Calculations on PdFeOTe (P4/nmm) (-1% uniaxial strain along [110]) with r²SCAN (remark: doubtful: it relaxed to a cell whose proportions differ from the given one's by over 8%) yield a theoretical energy band gap of 0.0 eV.
With WC, we obtain for Ta3W2Ni (P4/mmm) a theoretical energy band gap of 0.0 eV.